DFT-r2SCAN run on EuMgGe (Pnma) finished: main component V_zz of the EFG tensor at Eu = 6.81 ×10²¹ V/m², η_Q(Eu) = 0.25, abs(C_Q) for Eu = 149 MHz, highest zero-field quadrupole resonance frequency of the Eu nuclei = 44.0 MHz, main component V_zz of the EFG tensor at Mg = 0.62 ×10²¹ V/m², η_Q(Mg) = 0.36
DFT-r2SCAN run on MgTi₃Rh₄ (R3̄m) finished: main component V_zz of the EFG tensor at Mg = 0.22 ×10²¹ V/m², η_Q(Mg) = 0.00, abs(C_Q) for Mg = 1.06 MHz, highest zero-field quadrupole resonance frequency of the Mg nuclei = 0.319 MHz
DFT-r2SCAN run on ErAsTe (Pnma) finished: main component V_zz of the EFG tensor at As = -27.9 ×10²¹ V/m², η_Q(As) = 0.34, abs(C_Q) for As = 210 MHz, highest zero-field quadrupole resonance frequency of the As nuclei = 107 MHz, main component V_zz of the EFG tensor at Te = 5.89 ×10²¹ V/m², η_Q(Te) = 0.28
DFT-r2SCAN run on Y₂NiPtAl₄ (Amm2) finished: main component V_zz of the EFG tensor at Ni = 2.79 ×10²¹ V/m², η_Q(Ni) = 0.19, abs(C_Q) for Ni = 10.9 MHz, highest zero-field quadrupole resonance frequency of the Ni nuclei = 5.50 MHz
r2SCAN+rVV10 run on Zr2PTe2 (R-3m) finished: main component V_zz of the EFG tensor at Te = -4.42 ×10²¹ V/m², η_Q(Te) = 0.00
DFT-r2SCAN run on Ni₂PdGe₄ (R3̄m) finished: main component V_zz of the EFG tensor at Ni = -0.27 ×10²¹ V/m², η_Q(Ni) = 0.00, abs(C_Q) for Ni = 1.06 MHz, highest zero-field quadrupole resonance frequency of the Ni nuclei = 0.529 MHz, main component V_zz of the EFG tensor at Pd = -8.65 ×10²¹ V/m², η_Q(Pd) = 0.00
r2SCAN+U+rVV10 run on CrTa₂F₁₂ (P1̄) finished: main component V_zz of the EFG tensor at Cr = -7.70 ×10²¹ V/m², η_Q(Cr) = 0.07, abs(C_Q) for Cr = 27.9 MHz, highest zero-field quadrupole resonance frequency of the Cr nuclei = 14.0 MHz, main component V_zz of the EFG tensor at Ta = -11.9 ×10²¹ V/m², η_Q(Ta) = 0.41
DFT-r2SCAN run on Sc₃VRu₄ (P4/mmm) finished: main component V_zz of the EFG tensor at V = -0.42 ×10²¹ V/m², η_Q(V) = 0.00, abs(C_Q) for V = 0.533 MHz, highest zero-field quadrupole resonance frequency of the V nuclei = 0.114 MHz